Computed values

Within DFT-r2SCAN, Al6PdSr [P4/mmm, #123] is found to have a unscreened plasma energy of free electrons of 5.02 eV, a least unscreened plasma energy over polarisations of 3.97 eV, a lowest plasmon of 14.21 eV, a sunlight absorbed by an opaque piece of 40 %, a daylight through a 10 nm film of 20 % and a width of hyperbolic range of 0.00 eV. Within DFT-r2SCAN, CaMg2Sr [P4/mmm, #123] is found to have a unscreened plasma energy of free electrons of 5.03 eV, a least unscreened plasma energy over polarisations of 4.98 eV, a lowest plasmon of 9.28 eV, a plasmonic quality −ε1/ε2 at 633 nm of 0.59, a sunlight absorbed by an opaque piece of 32 % and a daylight through a 10 nm film of 39 %. Within DFT-r2SCAN, La3Ge7 [Cmmm] is found to have a unscreened plasma energy of free electrons of 3.79 eV, a least unscreened plasma energy over polarisations of 2.27 eV, a lowest plasmon of 14.70 eV, a plasmonic quality −ε1/ε2 at 633 nm of 0.32, a sunlight absorbed by an opaque piece of 36 % and a daylight through a 10 nm film of 27 %. Within DFT-r2SCAN, In4Ru [Im-3m, #229] is found to have a unscreened plasma energy of free electrons of 4.58 eV, a lowest plasmon of 1.27 eV, a width of clear window above plasmon of 0.00 eV, a sunlight absorbed by an opaque piece of 47 %, a daylight through a 10 nm film of 15 % and a mean interband ε2 from 800 to 2500 nm of 8.9.